Computed values

r²SCAN run on monoclinic hafnia, O(i)-S(O), charge -2, on the O site with 3 Hf at 2.04 to 2.14 Å, atom: O with 3 Hf at 2.10 to 2.18 Å, 4 O at 2.35 to 2.62 Å and 1 S at 2.70 Å, part of the defect finished: O Bader charge q (ground state) = -1.29 e